Computed values

Compound & Symmetry & Case & Method & Density of states within about 0.4 eV of the Fermi level [states/eV per atom] \\
\hline
monoclinic Au$_2$Ag$_5$Zn$_4$ & C2/m, monoclinic & Ni atom occupying a Zn lattice site (next to 7 Ag, 2 Au and 3 Zn), sublattice concentration 1/12 & HSE06 hybrid DFT & 0.232 \\